DFT results

Q: What does SevenNet-0 (machine-learned potential) give for Hf2Ta5C7 [I4/mmm] (+2% uniaxial strain along [110])?
A: The energy relative to the unstrained cell is 7.268 meV/atom and the uniaxial stress, positive in tension is 9.919 GPa.

Task: estimate the PET-OMat-S (machine-learned potential) result for tetragonal Na2Zn2CSe [P4mm].
Answer: bulk modulus 42 GPa